Calculated properties

* Cu self-diffusion in bulk fcc Cu: PBEsol (remark: the same calculation in r2SCAN missed its lab check) activation enthalpy of diffusion, including any defect formation enthalpy 2.07 eV